Simulation summary

| compound | symmetry | system | functional | remark | result |
|---|---|---|---|---|---|
| β-Si₃N₄ | - | native N interstitial, overall spin moment 0 μB when the defect charge is -1, 1 μB when it is -2, metastable arrangement when it is -1 | DD-r²SCAN | one charge is never the lowest (negative U); from an extrapolated curve; such values missed their lab check | ΔE_rel at q = -2, initial geometry q = -1 4.37 eV; Huang-Rhys parameter for charge state -2, from the relaxed geometry of charge state -1 69 |
| m-ZrO₂ | - | Ru on the Zr site, spin-polarized, total moment 0 μB at charge state -2 and 1 μB at charge state -3 | HSE06 | a lower electronic state was found; one charge is never the lowest (negative U); such values missed their lab check | ΔE_rel at q = -2, initial geometry q = -3 2.33 eV |
| monoclinic HfO₂ | #14 | H at an interstitial site neighboring H at an interstitial site, overall spin moment 1 μB when the defect charge is -1, 0 μB when it is -2, metastable arrangement when it is -2 | DD-r²SCAN | one charge is never the lowest (negative U); the pair isn't bound at some charges; such values missed their lab check | ΔE_rel at q = -1, initial geometry q = -2 2.61 eV; ΔE_rel at q = -2, initial geometry q = -1 2.33 eV |
| GaN | - | Au on the Ga site, spin-polarized, total moment 3 μB at charge state +1 and 2 μB at charge state 0 | DD-r²SCAN | such values missed their lab check | ΔE_rel at q = +1, initial geometry q = 0 0.47 eV; Huang-Rhys parameter for charge state +1, from the relaxed geometry of charge state 0 19; effective phonon energy at charge +1, +1/0 configuration coordinate 18 meV; ΔE_rel at q = 0, initial geometry q = +1 0.43 eV; Huang-Rhys parameter for charge state 0, from the relaxed geometry of charge state +1 17; effective phonon energy at charge 0, +1/0 configuration coordinate 18 meV |
| diamond cubic Si | Fd-3m | S on Si's site next to interstitial N, net spin 0 μB at charge +1 and 1 μB at charge 0 | HSE06 | depends on the cell's size; such values missed their lab check | ΔE_rel at q = +1, initial geometry q = 0 0.03 eV; Huang-Rhys parameter for charge state +1, from the relaxed geometry of charge state 0 0.99; effective phonon energy at charge +1, +1/0 configuration coordinate 28 meV; ΔE_rel at q = 0, initial geometry q = +1 0.02 eV; Huang-Rhys parameter for charge state 0, from the relaxed geometry of charge state +1 0.88; effective phonon energy at charge 0, +1/0 configuration coordinate 26 meV |
| 4H-SiC | P63mc | As on Si's site next to a vacancy of C, on the hexagonal site of Si and the quasi-cubic site of C, net spin 0 μB at charge +3 and 1 μB at charge +2 | HSE06 | the pair isn't bound at some charges; such values missed their lab check | ΔE_rel at q = +3, initial geometry q = +2 0.53 eV; Huang-Rhys parameter for charge state +3, from the relaxed geometry of charge state +2 14; effective phonon energy at charge +3, +3/+2 configuration coordinate 33 meV; ΔE_rel at q = +2, initial geometry q = +3 0.51 eV; Huang-Rhys parameter for charge state +2, from the relaxed geometry of charge state +3 14; effective phonon energy at charge +2, +3/+2 configuration coordinate 32 meV |
| sapphire (Al₂O₃) | - | H at an interstitial site, spin-polarized, total moment 0 μB at charge state +1 and 1 μB at charge state 0 | r2SCAN | one charge is never the lowest (negative U); from an extrapolated curve; such values missed their lab check | ΔE_rel at q = 0, initial geometry q = +1 4.25 eV |
| α-quartz SiO₂ | #154 | Al on the Si site, spin-polarized, total moment 1 μB at charge state 0 and 0 μB at charge state -1 | HSE06 | such values missed their lab check | ΔE_rel at q = 0, initial geometry q = -1 0.75 eV; Huang-Rhys parameter for charge state 0, from the relaxed geometry of charge state -1 15; effective phonon energy at charge 0, 0/-1 configuration coordinate 33 meV; ΔE_rel at q = -1, initial geometry q = 0 1.32 eV; Huang-Rhys parameter for charge state -1, from the relaxed geometry of charge state 0 24; effective phonon energy at charge -1, 0/-1 configuration coordinate 46 meV |
| AlN | - | N-on-Al antisite defect, spin-polarized, total moment 1 μB at charge state -1 and 2 μB at charge state -2 | HISS | such values missed their lab check | ΔE_rel at q = -1, initial geometry q = -2 1.50 eV |
| InP | - | Au on the In site, spin-polarized, total moment 1 μB at charge state -1 and 0 μB at charge state -2 | HSE06 | such values missed their lab check | ΔE_rel at q = -1, initial geometry q = -2 0.14 eV; Huang-Rhys parameter for charge state -1, from the relaxed geometry of charge state -2 10; effective phonon energy at charge -1, -1/-2 configuration coordinate 12 meV; ΔE_rel at q = -2, initial geometry q = -1 0.14 eV; Huang-Rhys parameter for charge state -2, from the relaxed geometry of charge state -1 10; effective phonon energy at charge -2, -1/-2 configuration coordinate 12 meV |
| ordered Hf₀.₅Zr₀.₅O₂ | #7 | O-site vacancy, 2Hf+2Zr-coordinated O site (mean 2.19 Å), net spin polarization 0 μB in the 0 charge state and 1 μB in the -1 charge state, 0 state taken in its metastable configuration | HSE06 | such values missed their lab check | ΔE_rel at q = 0, initial geometry q = -1 0.85 eV; Huang-Rhys parameter for charge state 0, from the relaxed geometry of charge state -1 21; effective phonon energy at charge 0, 0/-1 configuration coordinate 31 meV; effective phonon energy at charge -1, 0/-1 configuration coordinate 30 meV |
| InGaZnO₄ | #10 | O-site vacancy neighboring Sn on the In site, cation-ordered cell, In site with 6 O neighbours (mean In–O 2.19 Å), O site with 1 Ga + 3 In neighbours (mean 2.15 Å), total moment 0 μB at q = +3 and 1 μB at q = +2, metastable configuration at q = +2 | r2SCAN | one charge is never the lowest (negative U); the pair isn't bound at some charges; from an extrapolated curve; such values missed their lab check | ΔE_rel at q = +2, initial geometry q = +3 0.83 eV |